Calculated properties

Within HSE06 hybrid DFT, a complex of a N-for-O substitution and an interstitial Cu atom in alpha-quartz silica (charge -1, spin 1/2, about C1 symmetry, nucleus: Cu with 1 N at 1.90 Å, 1 Si at 2.31 Å and 1 O at 2.36 Å, part of the defect and with the most spin) (remark: this charge is never the stable one) is found to have a spin density integrated over the atom's Voronoi cell of 0.304 electrons, a net s-electron spin within the atom's projector augmented-wave sphere of 0.091 electrons, a p contribution to the site's PAW-sphere spin magnetisation of 0.035 electrons and a d-projected spin magnetization within the atom's PAW sphere of -0.015 electrons. A Si-for-N substitution in wurtzite aluminum nitride (charge +1, spin 1, about Cs symmetry, nucleus: Al with 4 N at 1.86 to 1.93 Å, 4.7 Å from the atom with the most spin, mean of 2 alike) was studied in DD-PBE0 on HSE06 geometries, where its spin density integrated over the atom's Voronoi cell equals 0.008 electrons. Within r2SCAN on HSE06 geometries, Ge on Si's site next to interstitial Si in diamond cubic Si in Fd-3m (charge +1, spin 1/2, about Cs symmetry, nucleus: Si with 4 Si at 2.35 to 2.46 Å and 1 Ge at 2.43 Å, 2.42 Å from the atom with the most spin) (remark: this charge is never the stable one) is found to have a spin density integrated over the atom's Voronoi cell of 0.038 electrons. Within r2SCAN on HSE06 geometries, a gallium–phosphorus divacancy in zinc-blende gallium phosphide in F-43m, #216 (charge -3, spin 1/2, about Cs symmetry, nucleus: Ga with 4 P at 2.35 to 2.37 Å, 3.95 Å from the atom with the most spin, mean of 2 alike) is found to have a spin density integrated over the atom's Voronoi cell of 0.025 electrons. Interstitial H in monoclinic HfO2 in P21/c (charge 0, spin 1/2, about C1 symmetry, nucleus: Hf with 7 O at 2.04 to 2.25 Å, 4.29 Å from the atom with the most spin) was studied in DD-PBE0 on HSE06 geometries (remark: this charge is never the stable one), where its spin density integrated over the atom's Voronoi cell equals 0.006 electrons. A complex of an interstitial N atom and an interstitial N atom in 4H-silicon carbide in P6_3mc, #186 (4H polytype, charge +1, spin 1/2, about C1 symmetry, nucleus: C with 4 Si at 1.79 to 1.90 Å, 2.81 Å from the atom with the most spin) was studied in r2SCAN on HSE06 geometries (remark: this charge is never the stable one), where its spin density integrated over the atom's Voronoi cell equals 0.034 electrons. Within r2SCAN on HSE06 geometries, a complex of a Mg-for-Si substitution and an O-for-N substitution in β-silicon nitride (charge 0, spin 1/2, on the N site with 3 Si at a mean 1.74 Å, about C1 symmetry, nucleus: Mg with 3 N at 1.91 to 2.00 Å and 1 O at 1.96 Å, part of the defect, 2.0 Å from the atom with the most spin) is found to have a spin density integrated over the atom's Voronoi cell of -0.002 electrons. Within PBEsol on HSE06 geometries, an O vacancy in rutile (titanium dioxide) (charge +1, spin 1/2, about Cs symmetry, nucleus: Ti with 5 O at 1.75 to 1.98 Å, 2.84 Å from the atom with the most spin) (remark: the defect's images may have set the spin's place; its structure isn't quite that of the measured centre) is found to have a spin density integrated over the atom's Voronoi cell of 0.071 electrons. Within r2SCAN on HSE06 geometries, a C-for-O substitution in periclase (magnesium oxide) (charge +2, spin 1, about C2v symmetry, nucleus: O with 6 Mg at 2.09 to 2.16 Å, 2.78 Å from the atom with the most spin, mean of 4 alike) (remark: this charge is never the stable one) is found to have a spin density integrated over the atom's Voronoi cell of 0.028 electrons. A complex of a N vacancy and an interstitial H atom in sinoite (disilicon dinitride oxide) (charge -1, spin 1/2, about C1 symmetry, nucleus: Si with 1 O at 1.63 Å and 3 N at 1.72 to 1.73 Å, 3.13 Å from the atom with the most spin) was studied in HSE06 hybrid DFT (remark: this charge is never the stable one), where its spin density integrated over the atom's Voronoi cell equals 0.015 electrons, its net s-electron spin within the atom's projector augmented-wave sphere equals 0.005 electrons, its p contribution to the site's PAW-sphere spin magnetisation equals 0.007 electrons and its d-projected spin magnetization within the atom's PAW sphere equals 0.001 electrons. Within r2SCAN on HSE06 geometries, a Pt-for-Ga substitution in hexagonal gallium nitride (charge 0, spin 3/2, about C3v symmetry, nucleus: Ga with 4 N at 1.93 to 1.95 Å, 3.2 Å from the atom with the most spin, mean of 3 alike) is found to have a spin density integrated over the atom's Voronoi cell of 0.007 electrons. N on As's site next to a vacancy of As in zinc-blende GaAs in F-43m (charge 0, spin 1/2, about C1 symmetry, nucleus: Ga with 1 N at 2.07 Å and 2 As at 2.56 Å, with the most spin) was studied in DD-PBE0 on HSE06 geometries (remark: this charge is never the stable one), where its spin density integrated over the atom's Voronoi cell equals 0.370 electrons. Within r2SCAN on HSE06 geometries, a vacancy of Sn in rutile SnO2 in P42/mnm (charge -3, spin 1/2, about C1 symmetry, nucleus: Sn with 6 O at 1.93 to 2.12 Å, 2.1 Å from the atom with the most spin) is found to have a spin density integrated over the atom's Voronoi cell of -0.006 electrons. Fe on Zr's site in monoclinic ZrO2 in P21/c (charge 0, spin 2, about C1 symmetry, nucleus: Zr with 7 O at 2.04 to 2.27 Å, 3.15 Å from the atom with the most spin) was studied in r2SCAN on HSE06 geometries (remark: the ground state is unsure), where its spin density integrated over the atom's Voronoi cell equals 0.002 electrons. Within DD-PBE0 on HSE06 geometries, a complex of a Si vacancy and an interstitial H atom in zinc-blende SiGe (an ordered alloy, charge -1, spin 1, about C3v symmetry, nucleus: Si with 4 Ge at 2.40 to 2.41 Å, 6.19 Å from the atom with the most spin, mean of 6 alike) is found to have a spin density integrated over the atom's Voronoi cell of 0.018 electrons. A Zn-for-Al substitution in alpha-alumina (charge +1, spin 1, about C3 symmetry, nucleus: Al with 6 O at 1.84 to 1.98 Å, 1.9 Å from the atom with the most spin, mean of 3 alike) was studied in PBEsol on HSE06 geometries, where its spin density integrated over the atom's Voronoi cell equals -0.001 electrons. Within DD-PBE0 on HSE06 geometries, a vacancy of Ge next to a vacancy of Ge in diamond-cubic Ge in Fd-3m (at the measured lattice, charge -1, spin 1/2, about Cs symmetry, nucleus: Ge with 4 Ge at 2.45 to 2.50 Å, 2.5 Å from the atom with the most spin, mean of 2 alike, the lower in isotropic coupling's size of 2 such) (remark: this charge is never the stable one; may be spin-contaminated) is found to have a spin density integrated over the atom's Voronoi cell of 0.016 electrons. An interstitial C atom in monoclinic gallium oxide (charge +3, spin 1/2, about Cs symmetry, nucleus: Ga with 6 O at 1.87 to 2.16 Å, 2.56 Å from the atom with the most spin) was studied in HSE06 hybrid DFT (remark: this charge is never the stable one), where its spin density integrated over the atom's Voronoi cell equals 0.011 electrons, its net s-electron spin within the atom's projector augmented-wave sphere equals 0.006 electrons, its p contribution to the site's PAW-sphere spin magnetisation equals 0.003 electrons and its d-projected spin magnetization within the atom's PAW sphere equals 0.001 electrons. Within r2SCAN on HSE06 geometries, N on C's site next to interstitial H in C in Fd-3m (charge +1, spin 1/2, about C3v symmetry, nucleus: C with 4 C at 1.52 to 1.55 Å, 2.27 Å from the atom with the most spin, mean of 3 alike) is found to have a spin density integrated over the atom's Voronoi cell of 0.035 electrons.